Calculated properties

formula; case; functional; remark; result
α-quartz SiO2(10-10) with 7.6 vicinal silanols per nm²; band of the O-H stretch of weakly hydrogen-bonded OH bonded to Si (5 modes per cell), 1.3 nm² supercell; PBEsol; "not checked against measurements; rough, from few k-points"; in-plane infrared intensity Ix + Iy per cell 3600 km/mol
Si(100)-(2×1), with one H on each dimer atom; "band of the umbrella of CH3 bonded to O (mixed with the antisymmetric deformation of CH3 bonded to O; 3 modes per cell) at the reacting site after the step Si-H* + Si(nPr)(OMe)3 → Si-Si(nPr)(OMe)2* + MeOH, 1.2 nm² cell"; PBEsol; "not checked against measurements; the product may have lower forms"; per-cell infrared absorption intensity for light polarized normal to the surface 2.8 km/mol